| Crystal | Space group | System | Method | Result | expt. |
|---|---|---|---|---|---|
| SrLaTiN₃ | C2/c, No. 15 | - | r²SCAN | shear modulus 50 GPa; Young's modulus 129 GPa | - |
| Ba₄Y₃AgAl₄O₁₅ | Cmc2₁, No. 36 | - | r²SCAN | V/N 13.9 Å³/atom | - |
| SrLaO₂ | I4₁/amd, No. 141 | - | r²SCAN, from the optical spectrum | Drude plasma frequency 4.82 eV | - |
| IrAsS | Pbca, No. 61 | - | r²SCAN+rVV10 | ρ 10.05 g/cm³; signed distance to the hull of all other phases (positive above) 28 meV/atom; atomization energy per atom 5.27 eV per atom | IrAsS (pyrite type, Pa-3): density = 10.23 g/cm³ (298 K, X-ray density) |
| K2InGaSn4 | P212121 | - | strained cells' levels (r²SCAN, without spin-orbit coupling) | electron DP constant 2.7 eV | - |
| rock-salt BeO | - | - | HSE | theoretical minimum direct energy gap 10.83 eV; ρ 3.54 g/cm³ | BeO (P63mc): band gap = 10.5 eV; BeO (alpha, hexagonal, P63mc): density = 3 g/cm³ |
| LiLa₂O₂(AsO₄) | C2, No. 5 | - | HSE | theoretical minimum direct energy gap 5.82 eV | - |
| CuTiO₃ | Cm, No. 8 | - | Meep, on r²SCAN+U with the gap of HSE06 | WGP extinction ratio at 193 nm 27.0 dB; wire-grid transmittance T at λ = 193 nm 28 % | - |
| ThIr₂CdBi₂ | P-4m2, No. 115 | - | r²SCAN+rVV10 | bulk modulus 109 GPa | - |
| SrRhAl4Si2 | P4/mmm | - | r²SCAN | V/N 18.4 Å³/atom | - |
| SrLaC₄ | Imma, No. 74 | (001) slab | r²SCAN | work function 2.35 eV | - |
| Ti₂MnCo₃Sb₃ | Imm2, No. 44 | double counting: fixed, bands: r2scan, kelvin: 600 | r²SCAN+DMFT at 600 K with a fixed double counting | sensitivity of the electrical resistivity to a factor-of-ten decrease in the assumed scattering rate 10 %; DMFT power factor in the paramagnetic state at 600 K 2.7 μW/(cm K²); κe(600 K) from paramagnetic DMFT 1.5 W/m-K | - |
| Sr4Sb2Se | I-42d | - | r²SCAN+rVV10 | total magnetic moment per atom 0.00 μ_B/atom | - |
| CaFe₂Co₂ | I4/mmm, No. 139 | - | r²SCAN | site magnetic moment (max.) 2.91 μ_B; magnetisation μ0M 1.29 T; absolute value of the spin polarization at EF 26 %; energy advantage of parallel spin alignment over the best alternative arrangement 24.4 meV per magnetic atom | - |
| LiBaMgInTe3 | R3m | - | at 0 K, r²SCAN+rVV10 | maximum rij^S 2.40 pm/V; maximum clamped electro-optic figure of merit n³r 40.6 pm/V; best-direction ratio of clamped n³r to the dielectric constant along the field 3.37 pm/V | - |
| Ca₂Th₂N₃ | R-3m, No. 166 | - | optB86b-vdW | V/N 19.7 Å³/atom | - |
| TaNb₂Ga₂ | P4/mbm, No. 127 | spin-orbit: if heavy | the Boltzmann equation for a metal (r²SCAN, scaled by Ziman's formula, with PBEsol's spin-orbit correction) | Ziman resistivity ρe-ph at T = 77 K (r²SCAN plus SOC correction, if any) 2.80 uOhm cm | - |
| Fe₂Co₇Al₂B₈ | Immm, No. 71 | - | a learned potential, quasi-harmonic to first order, on a structure that the potential relaxed and DFT didn't | coefficient of linear thermal expansion parallel to c at room temperature (machine learning force field) 5.3 ×10⁻⁶ K⁻¹ | - |
| CsCuPTe₂Se | P2₁/c, No. 14 | - | r²SCAN | total magnetic moment per atom 0.00 μ_B/atom | - |
| La2AlI3 | P-3m1 | - | r²SCAN | ρ 4.88 g/cm³; signed distance to the hull of all other phases (positive above) 1 meV/atom; atomization energy per atom 3.94 eV per atom; electronic density of states at the Fermi level N(EF) 0.21 per eV per atom | - |
| Cu₂AuVSe₄ | P-42c, No. 112 | - | r²SCAN | theoretical band gap Eg 0.73 eV | - |
| CsCuSiS₄ | I4/mcm, No. 140 | - | HSE | theoretical minimum direct energy gap 1.95 eV | - |
| CaV₂O₄ | Fddd, No. 70 | - | r²SCAN+U | theoretical minimum direct energy gap 1.28 eV | CaV2O4 (calcium ferrite type, Pnma): optical gap = 0.07 eV (polycrystal, onset of interband conductivity, optical conductivity) |
| CaMnSiS4 | I-4 | - | r²SCAN | V/N 21.8 Å³/atom | - |
| MnCoSi3 | Pbcn | - | r²SCAN | ρ 5.54 g/cm³; signed distance to the hull of all other phases (positive above) 108 meV/atom; atomization energy per atom 4.66 eV per atom | - |
| LiHoS₂ | R-3m, No. 166 | carriers: electrons | a thermal average over PBEsol's bands (fitted to HSE06's) | HSE06 conductivity effective mass of electrons 0.443 m_0 | - |
| cubic antiperovskite Ba₃SnO | - | (211) slab | r²SCAN+rVV10 | work function 2.16 eV | - |
| Be5Te4Se | R3m | - | HSE | theoretical band gap Eg 2.55 eV | - |
| Al₃Te₅ | P2₁/c, No. 14 | - | Meep, on r²SCAN with the gap of HSE06 | WGP extinction ratio at 248 nm 42.5 dB; wire-grid transmittance T at λ = 248 nm 39 % | - |
| NiV₂O₆ | C2/c, No. 15 | - | Boltzmann equation in r²SCAN+U | off-diagonal share of the phonon thermal conductivity at room temperature in an r2SCAN+U BTE calculation 14.81 %; mean relative phonon linewidth at room temperature (BTE, r2SCAN+U) 2.99 % | - |
| wurtzite BP | - | - | G₀W₀@r²SCAN | theoretical spin-orbit-corrected G0W0 minimum direct gap 3.80 eV; theoretical G0W0+SOC direct–fundamental gap difference 1.90 eV | - |
| Li₅Ti₈O₁₆ | P1, No. 1 | - | r²SCAN, from the optical spectrum | Drude plasma frequency 1.78 eV | - |